Computed values

Within r2SCAN+rVV10, (cyclopentadienyl)tris(dimethylamido)hafnium adsorbed on a full inhibitor layer of CF3COOH (bound by CF3COOH + OH* → C2O2F3* + H2O; 3.4 per nm²), less one molecule per cell, on amorphous SiO2 with 4.1 OH per nm² (1.45 nm² cell) (remark: one patch of a glass that a learned potential made; the slab has a lower form) is found to have a closest approach of the molecule's H to any inhibitor F atom of 2.41 Å, a Hf height of the precursor above the pristine layer's top heavy atom of -0.1 Å and a Bader charge of the adsorbate of 0.06 e.
The reaction Ru(C5H5)(CO)2* + H2 → RuH(CO)2* + CpH on a-TiO₂ (4.1 OH nm⁻²) holding the O-Ru(C₅H₅)(CO)₂* left by the reaction of dicarbonyl(cyclopentadienyl)ethylruthenium with O-H*, which releases C₂H₆ (1.46 nm² cell) was studied in HSE06-D3(BJ)//r2SCAN+rVV10 (remark: not checked against measurements; its electronic state is in doubt; one patch of a glass that a learned potential made), where its activation barrier from the adsorbed state equals 2.41 eV, its transition-state energy referenced to the reactants at infinite separation equals 2.29 eV, its reaction energy from the separated reactants to the separated products equals 2.53 eV and its energy required to desorb the gaseous product equals 1.97 eV.
The reaction [C2H5O]* + MoCl5 → Cl* + [C2H5O]MoCl4 at a full inhibitor layer of ethanol (bound by EtOH + OH* → C2H5O* + H2O; 3.4 per nm²), less one molecule per cell, on amorphous WO₃ slab with a surface OH density of 4.1 per nm², modeling the native oxide on tungsten (1.46 nm² cell) was studied in rev-vdW-DF2//r2SCAN+rVV10 (remark: not checked against measurements; one patch of a glass that a learned potential made), where its reaction energy with the products still adsorbed, referenced to the separated reactants equals -0.58 eV and its reaction energy from the separated reactants to the separated products equals 0.08 eV.
Bis(tert-butylimido)bis(dimethylamido)molybdenum adsorbed on Si(100)-(2×1), with one H on each dimer atom (2.36 nm² cell, gas at 10 Pa) was studied in transition-state theory on HSE06-D3(BJ)//r2SCAN+rVV10 (remark: not checked against measurements), where its log10 of the fractional coverage of physisorbed or chemisorbed intact molecules in equilibrium with the gas at 250 °C, not counting reactions equals -8.3.
Within transition-state theory on optB88-vdW//r2SCAN+rVV10, the reaction MoCl5 → MoCl4* + Cl* at a full inhibitor layer of pentanenitrile (bound by BuCN → C5H8N* + ½ H2; 2.8 per nm²), less one molecule per cell, on bare TiN(100) surface (1.78 nm² cell, gas at 10 Pa) (remark: not checked against measurements; an unconfirmed saddle; its electronic state is in doubt; with estimated vibrations) is found to have an Arrhenius parameter Ea for the rate constant from the adsorbed state at 400 °C of 0.44 eV, a log k (base 10, k in s⁻¹) for the surface reaction from the adsorbed state at 400 °C of 9.9, a lg(k_rev/s⁻¹), T = 400 °C of 8.4 and a lg(rf / s⁻¹) per site, reverse reaction excluded, T = 400 °C of 4.1.
The reaction [C2H3O2]* + Hf(OiPr)4 → OiPr* + [C2H3O2]Hf(OiPr)3* (Hf(OiPr)4 = tetraisopropoxohafnium) at a full inhibitor layer of acetic acid (bound by AcOH → C2H3O2* + ½ H2; 6.7 per nm²), less one molecule per cell, on bare Cu(111) slab (1.48 nm² cell) was studied in r2SCAN+rVV10 (remark: not checked against measurements), where its reaction energy with the products still adsorbed, referenced to the separated reactants equals -1.04 eV.
The reaction Ru(EtCp)2 → C14H17Ru* + H* (by C-H scission; Ru(EtCp)2 = bis(ethylcyclopentadienyl)ruthenium) at a full inhibitor layer of benzoic acid (bound by PhCOOH → C7H5O2* + ½ H2; 1.9 per nm²) on bare Ru(0001) slab (1.57 nm² cell, gas at 10 Pa) was studied in transition-state theory on rev-vdW-DF2//r2SCAN+rVV10 (remark: not checked against measurements; assumes that the H is carried off; the inhibitors move aside, over an unknown barrier; with estimated vibrations), where its log10 of the net rate per site in s⁻¹ at 150 °C, ignoring competing reactions equals -9.3, its log10 of the net rate per site in s⁻¹ at 250 °C, ignoring competing reactions equals -7.8 and its log10 of the net rate per site in s⁻¹ at 350 °C, ignoring competing reactions equals -6.8.
Within transition-state theory on ωB97M-V//r2SCAN+rVV10, the reaction O-H* + Hf(MeCp)2Me2 → O-Hf(MeCp)2Me* + CH4 (Hf(MeCp)2Me2 = dimethylbis(methylcyclopentadienyl)hafnium) at a full inhibitor layer of acetylacetone (enol) (bound by Hacac + OH* → C5H7O2* + H2O; 3.3 per nm²) on amorphous HfO₂ with 6.7 OH/nm² (1.19 nm² cell, gas at 10 Pa) (remark: not checked against measurements; from a constrained structure, not a true saddle; one patch of a glass that a learned potential made; with estimated vibrations) is found to have a log k (base 10, k in s⁻¹) for the surface reaction from the adsorbed state at 250 °C of -24.0.
Within optB88-vdW//r2SCAN+rVV10, the reaction AlCl3 → AlCl* + Cl* + Cl* at a full inhibitor layer of aniline (bound by aniline → C6H6N* + ½ H2; 2.6 per nm²), less one molecule per cell, on bare Mo(110) (1.54 nm² cell) (remark: not checked against measurements) is found to have a transition-state energy referenced to the reactants at infinite separation of -2.70 eV, an activation barrier from the adsorbed state of 0.37 eV and a reaction energy with the products still adsorbed, referenced to the separated reactants of -2.83 eV.
The reaction Hf(MeCp)2Me2 → Hf(MeCp)Me2* + MeCp* (Hf(MeCp)2Me2 = dimethylbis(methylcyclopentadienyl)hafnium) at a full inhibitor layer of aniline (bound by aniline → C6H6N* + ½ H2; 2.7 per nm²) on bare W(110) (1.48 nm² cell) was studied in optB88-vdW//r2SCAN+rVV10 (remark: not checked against measurements; from a constrained structure, not a true saddle; the inhibitors move aside, over an unknown barrier), where its transition-state energy referenced to the reactants at infinite separation equals 5.24 eV and its activation barrier from the adsorbed state equals 6.27 eV.
H2 adsorbed on AlN(0001), with NH2 on three in four of the top Al atoms and NH3 on the rest, carrying the product of N-H* + MoOF4 → N-MoOF3* + HF (1.00 nm² cell) was studied in transition-state theory on HSE06-D3(BJ)//r2SCAN+rVV10 (remark: not checked against measurements; the polar slab has an unscreened field; the precursor's own reaction is doubtful; the reference surface relaxed to a lower form), where its decadic logarithm of the molecular desorption rate constant in s⁻¹ at 350 °C equals 13.0 and its decadic logarithm of the molecular desorption rate constant in s⁻¹ at 450 °C equals 13.0.
Within transition-state theory on rev-vdW-DF2//r2SCAN+rVV10, the reaction O-H* + HfCl4 → O-HfCl3* + HCl at a full inhibitor layer of 3-hexyne (bound by hexyne + H* → C6H11*; 2.8 per nm²), less one molecule per cell, on wurtzite-structure (B4) CoO(0001) with 5.7 bridging OH per nm², standing in for the native oxide of cobalt (1.40 nm² cell, gas at 10 Pa) (remark: not checked against measurements; from a constrained structure, not a true saddle; the products lie above the transition state; this method nearly closes the oxide's gap; with estimated vibrations) is found to have a log10 of the net rate per site in s⁻¹ at 150 °C, ignoring competing reactions of 1.7, a log10 of the net rate per site in s⁻¹ at 250 °C, ignoring competing reactions of 3.7 and a log10 of the net rate per site in s⁻¹ at 350 °C, ignoring competing reactions of 4.0.
Within transition-state theory on rev-vdW-DF2//r2SCAN+rVV10, MoCl5 adsorbed on a full inhibitor layer of (dimethylamino)trimethylsilane (bound by SiMe3(NMe2) → SiC4H12N* + CH3*; 1.1 per nm²) on bare WC(0001), W termination (0.88 nm² cell, gas at 10 Pa) (remark: not checked against measurements; with estimated vibrations) is found to have a log10 of the fractional coverage of physisorbed or chemisorbed intact molecules in equilibrium with the gas at 400 °C, not counting reactions of 0.0.
Within transition-state theory on ωB97M-V//r2SCAN+rVV10, GaCl3 adsorbed on a full inhibitor layer of (dimethylamino)trimethylsilane (bound by SiMe3(NMe2) + H* → SiC3H9* + C2H7N; 2.7 per nm²), less one molecule per cell, on amorphous Al₂O₃ with 7.2 OH/nm² (1.11 nm² cell) (remark: not checked against measurements; one patch of a glass that a learned potential made; the slab has a lower form; with estimated vibrations) is found to have a decadic logarithm of the molecular desorption rate constant in s⁻¹ at 150 °C of -7.6, a decadic logarithm of the molecular desorption rate constant in s⁻¹ at 250 °C of -2.7 and a decadic logarithm of the molecular desorption rate constant in s⁻¹ at 350 °C of 0.7.
Within optB88-vdW//r2SCAN+rVV10, the reaction Zr(NMe2)4 → Zr(NMe2)3* + NMe2* (Zr(NMe2)4 = tetrakis(dimethylamido)zirconium) at a full inhibitor layer of acetylacetone (enol) (bound by Hacac + OH* → C5H7O2* + H2O; 3.0 per nm²) on hydroxylated m-ZrO₂(1̄11) with 4.5 bridging OH/nm² (1.33 nm² cell) (remark: not checked against measurements; from a constrained structure, not a true saddle) is found to have a transition-state energy referenced to the reactants at infinite separation of 3.13 eV, an activation barrier from the adsorbed state of 3.98 eV and a change in transition-state energy due to the inhibitor (inhibited − uninhibited, most favorable site on each) of 4.56 eV.
The reaction O-H* + Ru(EtCp)2 → O-Ru(EtCp)* + EtCpH (Ru(EtCp)2 = bis(ethylcyclopentadienyl)ruthenium) at a full inhibitor layer of butanethiol (bound by BuSH + OH* → C4H9S* + H2O; 5.8 per nm²), less one molecule per cell, on hydroxylated hexagonal La2O3(0001), with 10.0 OH per nm² (1.20 nm² cell, gas at 10 Pa) was studied in transition-state theory on rev-vdW-DF2//r2SCAN+rVV10 (remark: not checked against measurements; from a constrained structure, not a true saddle; the slab has a lower form; the surface has many forms, and lower ones may exist; with estimated vibrations), where its log k (base 10, k in s⁻¹) for the surface reaction from the adsorbed state at 250 °C equals -55.3.
Within r2SCAN+rVV10, the reaction Ru(EtCp)2 → C14H17Ru* + H* (by C-H scission; Ru(EtCp)2 = bis(ethylcyclopentadienyl)ruthenium) at a full inhibitor layer of butanethiol (bound by BuSH → C4H9S* + ½ H2; 7.0 per nm²), less one molecule per cell, on bare Rh(111) slab (0.99 nm² cell) (remark: r2SCAN+rVV10's magnetism here may be an artefact; the reference layer relaxed to a lower form) is found to have a Bader charge of the reacting Rh atom at the transition state of 0.09 e, a Bader charge of the reacting C atom at the transition state of -0.13 e and a Bader charge of the reacting H atom at the transition state of 0.01 e.
The reaction WF5* + H2 → WHF4* + HF on amorphous Si3N4 with 4.3 NH2 and 4.3 NH per nm², carrying the product of N-H* + WF6 → N-WF5* + HF (1.16 nm² cell, gas at 10 Pa) was studied in transition-state theory on r2SCAN+rVV10 (remark: not checked against measurements; its edge-sharing tetrahedra may be unusually reactive; one patch of a glass that a learned potential made; the precursor's own reaction is doubtful; the slab has a lower form), where its log10 of the net rate per site in s⁻¹ at 150 °C, ignoring competing reactions equals -13.6, its log10 of the net rate per site in s⁻¹ at 250 °C, ignoring competing reactions equals -10.0, its log10 of the net rate per site in s⁻¹ at 350 °C, ignoring competing reactions equals -7.5 and its log10 of the net rate per site in s⁻¹ at 450 °C, ignoring competing reactions equals -5.8.
Within transition-state theory on optB88-vdW//r2SCAN+rVV10, the reaction Hf(OiPr)4 → C12H27HfO4* + H* (by C-H scission; Hf(OiPr)4 = tetraisopropoxohafnium) on bare Co(0001) (1.47 nm² cell, gas at 10 Pa) (remark: r2SCAN+rVV10 missed its lab check on sticking probabilities; assumes that the H is carried off; with estimated vibrations) is found to have a log10 of the net rate per site in s⁻¹ at 150 °C, ignoring competing reactions of 3.8, a log10 of the net rate per site in s⁻¹ at 250 °C, ignoring competing reactions of 4.0, a log10 of the net rate per site in s⁻¹ at 350 °C, ignoring competing reactions of 4.0 and a log10 of the net rate per site in s⁻¹ at 450 °C, ignoring competing reactions of 4.0.
Within transition-state theory on ωB97M-V//r2SCAN+rVV10, (cyclopentadienyl)tris(dimethylamido)hafnium adsorbed on amorphous InGaZnO₄ with 6.9 OH/nm² (1.16 nm² cell, gas at 10 Pa) (remark: not checked against measurements; one patch of a glass that a learned potential made; the slab has a lower form) is found to have a log10 of the fractional coverage of physisorbed or chemisorbed intact molecules in equilibrium with the gas at 250 °C, not counting reactions of 0.0.
The reaction C2H3O2* + H2 → AcOH + H* at a full inhibitor layer of acetic acid (bound by AcOH → C2H3O2* + ½ H2; 7.2 per nm²) on bare Pt(111) slab (1.67 nm² cell, gas at 10 Pa) was studied in transition-state theory on optB88-vdW//r2SCAN+rVV10 (remark: r2SCAN+rVV10 missed its lab check on layers' densities and losses; a bond of the adsorbed molecule is much longer than in the gas), where its Arrhenius parameter Ea for the rate constant from the adsorbed state at 250 °C equals 0.13 eV and its log k (base 10, k in s⁻¹) for the surface reaction from the adsorbed state at 250 °C equals 12.2.
Within rev-vdW-DF2//r2SCAN+rVV10, the reaction O-H* + Ti(NMe2)4 → O-Ti(NMe2)3* + HNMe2 (Ti(NMe2)4 = tetrakis(dimethylamido)titanium) on disordered RuO₂ on Ru(0001) with an OH density of 3.8 nm⁻² (ruthenium native-oxide model) (1.57 nm² cell) (remark: not checked against measurements; its electronic state is in doubt; one patch of a glass that a learned potential made) is found to have a reaction energy with the products still adsorbed, referenced to the separated reactants of -3.02 eV, a reaction energy from the separated reactants to the separated products of -2.13 eV and an energy required to desorb the gaseous product of 0.89 eV.
Within ωB97M-V//r2SCAN+rVV10, the reaction N-H* + Hf(MeCp)2Me(OMe) → N-Hf(MeCp)2Me* + MeOH (Hf(MeCp)2Me(OMe) = methoxo(methyl)bis(methylcyclopentadienyl)hafnium) on amorphous Si2N2O with 1.7 NH2, 3.4 OH and 3.4 NH per nm² (1.18 nm² cell) (remark: r2SCAN+rVV10 missed its lab check on barriers; its edge-sharing tetrahedra may be unusually reactive; one patch of a glass that a learned potential made; the slab has a lower form) is found to have an activation barrier from the adsorbed state of 1.41 eV and a transition-state energy referenced to the reactants at infinite separation of 0.15 eV.
The reaction Ge-H* + PH2(tBu) → Ge-PH2* + isobutane (PH2(tBu) = (tert-butyl)phosphine) on Si₀.₅Ge₀.₅(100)-(2×1):H (1 H per dimer atom) (1.22 nm² cell) was studied in HSE06-D3(BJ)//r2SCAN+rVV10 (remark: r2SCAN+rVV10 missed its lab check on barriers; a lower path may exist; a structure isn't fully relaxed; one random arrangement of the alloy), where its activation barrier from the adsorbed state equals 3.04 eV and its transition-state energy referenced to the reactants at infinite separation equals 2.55 eV.